Simulation summary

non-crystalline GaF3, reaction Ga* + PMe3(g) → Ga(PMe3)* at a top Ga atom (originally bonded to 5 F), 1.39 nm² cell
functional: r2SCAN+rVV10
remark: not checked against measurements; a state may be metastable; one site of one small amorphous model
ΔE of ligand uptake: -1.92 eV

α-AlF3(01-12) at its sixfold site, reaction AlH* + F* + SiH4(g) → AlH2* + SiH3F(g) at a top Al atom (originally bonded to 6 F), 1.92 nm² cell
functional: r2SCAN+rVV10
remark: not checked against measurements
ΔE of ligand uptake: 1.20 eV

fluorinated rutile SnO2(110), with 9.3 F per nm², reaction Sn* + F* + Hacnac(g) → Sn(acnac)* + HF(g) (acnac = 4-iminopent-2-en-2-olate) at a top Sn atom (originally bonded to 5 O and 1 F), 1.29 nm² cell
functional: rev-vdW-DF2//r2SCAN+rVV10
remark: not checked against measurements; a state may be metastable; sensitive to the slab's thickness
ΔE of ligand uptake: 0.08 eV

β-ZrF4(100) with one added ZrF4 unit, reaction ZrBr* + F* + SiBr4(g) → ZrBr2* + SiFBr3(g) at the added Zr atom (originally bonded to 6 F), 1.54 nm² cell
functional: r2SCAN+rVV10
remark: not checked against measurements
ΔE of ligand uptake: -0.32 eV